DFT results

rocksalt scandium nitride in #225, (001) facet, film thickness 6.7 Å
functional: PBE
remark: doubtful: it includes the strain energy of another functional's geometry
specific surface energy: 1.15 J/m2

BiSb5Te9 in #8
functional: PBE+D3(BJ)
calculated electronic band gap: 0.00 eV

Sc2OSeTe in R3m, (11-20) surface, 3.7 Å film
functional: r²SCAN
E_vac − E_CBM: 4.07 eV

TiSSe in #156, 2D form, 4-layer slab
functional: PBE+D3(BJ)
remark: doubtful
electron work function: 5.52 eV